Compound & Space group & Case & Functional & Work function Φ [eV] \\
\hline
Fe13Ge2 & P-1 & (131) surface & r2SCAN & 4.7 \\